When an O vacancy with added F near the interface of amorphous SiO2 on amorphous InGaZnO4 (model 2) (3.4 Å into the amorphous InGaZnO4 from interface 2) is calculated with HSE06 (remark: one site in one model; includes a wider rearrangement of the stack; a lower structure may be missing; not checked against measurements), the passivation reaction energy (negative if exothermic) exchanging atoms with F2 molecules (Fermi level at mid-gap of amorphous InGaZnO4) is -3.86 eV and the passivation reaction energy (negative if exothermic) from HF, releasing 1/2 H2 (Fermi level at mid-gap of amorphous InGaZnO4) is -0.95 eV.